Q: What does PBEsol give for delafossite AgCrO2 (R-3m, no. 166) (remark: not the ground state)?
A: The maximum local spin moment is 2.415 μB.

Q: What does PBE give for C54 TiSi2 (001) (Fddd, no. 70) (10.7 Å film)?
A: The work function is 3.7 eV.
Experiment gives TiSi2 (Fddd) a work function of 4 eV (approximate mid-value of reported values).